{"formula": "LaTi7Ni4", "sg": "Imm2", "case": "far pair", "xc": "optPBE-vdW", "remark": "doubtful: it includes the strain energy of another functional's geometry", "interaction energy of the pair (negative for attraction) [eV]": -0.310}
{"formula": "rocksalt plutonium monobismuthide", "case": "(110) facet, film 11.1 angstroms in thickness", "xc": "PBEsol+SOC", "remark": "not the ground state", "work function [eV]": 3.6}
{"formula": "V₄NiGaC₂", "sg": "P-6m2, No. 187", "case": "Si substitutional on Ga (Si_Ga), sublattice concentration 1/4", "xc": "TM", "density of states within about 0.4 eV of the Fermi level [states/eV per atom]": 0.619}
{"formula": "InAlSbAs", "sg": "P3m1, No. 156", "case": "(11-20) facet, film 17.3 angstroms in thickness", "xc": "DFT (PBEsol)", "ionization potential [eV]": 4.8}